Task: estimate the DFT (PBEsol) result for BaCa3Mg4P4H4 [I4mm].
Answer: formation energy per atom -0.8 eV per atom

Task: estimate the PET-OMat-S (machine-learned potential) result for Sn2Ge2SSeTe2 [R3m].
Answer: formation energy per atom -0.2 eV per atom

Task: estimate the DFT (PBEsol) result for Sc2AlSb [Cmcm].
Answer: formation energy per atom -0.6 eV per atom

Q: What does r2SCAN meta-GGA give for MnB2SiO6 [R-3]?
A: The formation energy per atom is -2.6 eV per atom.

Task: estimate the r2SCAN meta-GGA result for V3Si5Ge [C2].
Answer: formation energy per atom -0.4 eV per atom

Q: What does MACE-MPA-0 (machine-learned potential) give for CuSn2Sb3 [Cm]?
A: The formation energy per atom is 0.1 eV per atom.

Q: What does LAK give for MgHf4Co5 [P4/mmm] (remark: doubtful: it includes the strain energy of another functional's geometry)?
A: The formation energy per atom is 0.0 eV per atom.

Q: What does SevenNet-l3i5 (machine-learned potential) give for YLu3Cu4C4 [Cmmm]?
A: The formation energy per atom is -0.3 eV per atom.

Task: estimate the DFT (PBEsol) result for Zr4NiGa [P4/mcc].
Answer: formation energy per atom -0.4 eV per atom

Task: estimate the RPA@r2SCAN result for NbS [Fm-3m].
Answer: formation energy per atom -0.7 eV per atom

Task: estimate the SCAN result for lead orthogermanate (Pb2GeO4) [P21/c] (remark: doubtful: it includes the strain energy of another functional's geometry).
Answer: formation energy per atom -1.5 eV per atom

Q: What does HSE06 hybrid DFT give for FeCo9Ni2 [P3m1]?
A: The formation energy per atom is -0.1 eV per atom.

Q: What does MACE-MPA-0 (machine-learned potential) give for CoNi2Sn8 [P-1]?
A: The formation energy per atom is -0.1 eV per atom.

Q: What does rVV10 give for Pb2Sb2S3Po2 [P-3m1]?
A: The formation energy per atom is -0.4 eV per atom.

Task: estimate the rev-vdW-DF2 result for CrRuBr6 [C2/m].
Answer: formation energy per atom -0.6 eV per atom

Task: estimate the HSE06 hybrid DFT result for V2CrRu9 [P4/mmm].
Answer: formation energy per atom 0.1 eV per atom

Q: What does WC give for Li4TiS4 [I-42m]?
A: The formation energy per atom is -1.4 eV per atom.

Q: What does DFT (PBEsol) give for Pb2Si2CGe3 [Cmm2]?
A: The formation energy per atom is 0.4 eV per atom.

Q: What does r2SCAN+D3(BJ) give for TaSn2SSe5 [P3m1]?
A: The formation energy per atom is -0.6 eV per atom.

Task: estimate the PET-OMAD-S+D3(BJ) (machine-learned potential) result for Ga2TeSe4 [C2/m].
Answer: formation energy per atom -0.4 eV per atom

Task: estimate the PET-OMat-S (machine-learned potential) result for MoCo6Ti5 [Cmmm].
Answer: formation energy per atom -0.3 eV per atom

Task: estimate the r2SCAN meta-GGA result for Zr2IrCo [R-3m].
Answer: formation energy per atom -0.7 eV per atom

Q: What does OFR2 give for Ti2V2C3 [C2/m] (remark: doubtful: it includes the strain energy of another functional's geometry)?
A: The formation energy per atom is -0.9 eV per atom.

Q: What does r2SCAN meta-GGA give for Cu5Sn [C2/m]?
A: The formation energy per atom is 0.1 eV per atom.

Q: What does DFT (PBEsol) give for antimony(III) oxide (Sb2O3) [R-3c]?
A: The formation energy per atom is -1.2 eV per atom.
As measured, Sb4O6 (cubic, Fd-3m) has a formation enthalpy of -1440.6 kJ/mol (298 K).

Q: What does DFT (PBEsol) give for Ba3Cu2O5 [Immm]?
A: The formation energy per atom is -1.9 eV per atom.

Q: What does r2SCAN meta-GGA give for Sn2GeSi5 [Amm2]?
A: The formation energy per atom is 0.1 eV per atom.

Task: estimate the HSE06 hybrid DFT result for Y3Ga2SiGe [Cm].
Answer: formation energy per atom -0.8 eV per atom

Q: What does MS-B86bl give for BiO2 [Fm-3m]?
A: The formation energy per atom is -0.7 eV per atom.

Task: estimate the r2SCAN meta-GGA result for Ca2LaYMg4Si4 [C2/m].
Answer: formation energy per atom -0.4 eV per atom

Q: What does PET-OMAD-S (machine-learned potential) give for Hg2SeTe [P3m1]?
A: The formation energy per atom is -0.2 eV per atom.

Q: What does r2SCAN meta-GGA give for Cs3FeO4 [I4/mmm]?
A: The formation energy per atom is -1.4 eV per atom.